Computed values

hydroxylated α-Al2O3(0001), with 15.3 bridging OH per nm², C atom (in a molecule with no bond to the surface; bonded to 3 H and C; one of 3 alike) of intact adsorbed tBuCOOH, coverage 0.73 per nm²; r2SCAN+rVV10; C–H bond length: 1.09 Å; length of the C–C bond: 1.53 Å; height above the topmost non-hydrogen atom of the adsorbate-free surface: 5.1 Å
hydroxylated β-Ga2O3(010) (5.8 terminal OH/nm², 5.8 bridging OH/nm²), C atom (in C4H10GaO3; bonded to 2 H, C and Ga; C-C 1.51 Å, C-Ga 1.98 Å) of the adsorbed product of the step O-GaEt2* + O3 → O-GaEt(CH2CH2-OOOH)* (earlier: GaEt3 binds at O-H and loses Et as C2H6), adsorbed at a surface density of 0.73 × 10¹⁴ per cm²; r2SCAN+rVV10 (remark: the product may have lower forms); C–H bond length: 1.09 Å; height above the topmost non-hydrogen atom of the adsorbate-free surface: 1.6 Å